Computed values

formula; system; theory; remark; result
α-cristobalite SiO2(101) terminated by 4.9 non-geminal single silanol groups per nm²; "reaction O-VOCl2* + NH3 → O-VOCl(NH2)* + HCl (co-reactant's ligand exchange; following O-H* + VOCl3 → O-VOCl2* + HCl; the grafted V is bonded to one O of the surface), 1.63 nm² cell"; transition-state theory on HSE06-D3(BJ)//r²SCAN+rVV10; "r2SCAN+rVV10 missed its lab check on barriers; the products lie above the transition state"; "log10 of the rate of crossing the barrier in s⁻¹ (from the gas at 1 Torr, per free site, 100 °C) 0.2; log10 of the rate of crossing the barrier in s⁻¹ (from the gas at 1 Torr, per free site, 200 °C) 0.4; log10 of the rate of crossing the barrier in s⁻¹ (from the gas at 1 Torr, per free site, 300 °C) 0.6; log10 of the rate of crossing the barrier in s⁻¹ (from the gas at 1 Torr, per free site, 400 °C) 0.7; log10 of the rate constant of crossing the barrier in s⁻¹ (from the adsorbed state, 100 °C) 1.3; log10 of the rate constant of crossing the barrier in s⁻¹ (from the adsorbed state, 200 °C) 3.7"
Cl-covered Ge(001)-2×1; "reaction Si2H6(g) + Cl* → SiH3* + SiH3Cl(g) (exchange with a surface group; the two bonds swap partners) at a surface Ge atom, 2.56 nm² cell"; transition-state theory on ωB97M-V//r²SCAN+rVV10; not checked against measurements; "log10 of the rate of crossing the barrier in s⁻¹ (from the gas at 1 Torr, per free site, 300 °C) -14.2; log10 of the rate of crossing the barrier in s⁻¹ (from the gas at 1 Torr, per free site, 400 °C) -11.9; log10 of the rate of crossing the barrier in s⁻¹ (from the gas at 1 Torr, per free site, 500 °C) -10.1; log10 of the rate constant of crossing the barrier in s⁻¹ (from the adsorbed state, 300 °C) -6.2; log10 of the rate constant of crossing the barrier in s⁻¹ (from the adsorbed state, 400 °C) -3.6; log10 of the rate constant of crossing the barrier in s⁻¹ (from the adsorbed state, 500 °C) -1.7"